Calculated properties

Q: What does r²SCAN+D3(BJ) give for triclinic C8H9BrN2O3 (P-1) (remark: doubtful)?
A: The hole effective mass mh* harmonically averaged over directions is 4.666 m0.

Q: What does MACE-MPA-0 (machine-learned potential) give for Sr2AuAl (R3m)?
A: The incompressibility is 19 GPa.

When GeS2 (phase not stated) is measured, the band gap is 3.4 eV.
Q: What does r²SCANh give for orthorhombic GeS2 (Ibam)?
A: The calculated bandgap is 2.86 eV.

Task: estimate the r²SCAN+rVV10 result for C11b Cr2Al (I4/mmm) (+0.5% uniaxial strain along [001]).
Answer: DOS near EF (about ±0.2 eV) 0.769 states/eV per atom, average band velocity magnitude at EF 3.071 10⁵ m/s, total energy per atom referenced to zero strain 0.201 meV per atom and uniaxial tensile stress (negative in compression) 1.236 GPa

Task: estimate the DFT (PBEsol) result for tetragonal Fe2WCSn (P4/mmm).
Answer: average volume per atom 12.7 Å3/atom

Task: estimate the BLYP result for CaPdPO6 (P312) (remark: doubtful: the average over energy may be far from the value at the Fermi level itself, and can even change the other way).
Answer: DOS near EF (about ±0.2 eV) 0.728 states/eV per atom

Task: estimate the MS0 result for tetragonal CrNi6Si (P4/mmm).
Answer: net magnetic moment μ 0.54 μB/atom

Q: What does MACE-MPA-0 (machine-learned potential) give for rhombohedral MgCd2Zn4Te7 (R3m)?
A: The average volume per atom is 32.4 Å3/atom.

Task: estimate the DFT (r2SCAN) result for NiPd5 (C2/m).
Answer: net magnetic moment μ 0.47 μB/atom

Task: estimate the DFT (r2SCAN) result for Ag2ZnGeS2Se2 (Fmm2).
Answer: average volume per atom 23.1 Å3/atom

Q: What does AM05 give for tetragonal Ti4CoCu (P4/mmm)?
A: The calculated bandgap is 0.00 eV.

Task: estimate the DFT (r2SCAN) result for rhombohedral Hf3Ru4Zn (R-3m) (+3% isotropic strain within the (0001) plane).
Answer: calculated bandgap 0.00 eV

Task: estimate the v2-sregTM result for rhombohedral FeAl (R-3m) (remark: not the ground state).
Answer: net magnetic moment μ 1.06 μB/atom

Task: estimate the DFT (PBEsol) result for orthorhombic ordered Cd0.6Hg0.4Se (Imm2).
Answer: incompressibility 52 GPa

Task: estimate the PET-OMat-S (machine-learned potential) result for Fe2Pt2CuNi2 (C2/m).
Answer: isotropic shear modulus μ (Hill approximation) 89.33 GPa, Young's modulus (Voigt–Reuss–Hill average) 182.5 GPa, ν (Hill average) 0.022, polycrystalline longitudinal sound velocity 3.725 km/s, aggregate shear-wave velocity VS 2.605 km/s and Debye temperature (elastic) 364.9 K

Task: estimate the hybrid DFT (HSE06) result for BeCu2PbSe4 (Fmm2).
Answer: calculated bandgap 0.00 eV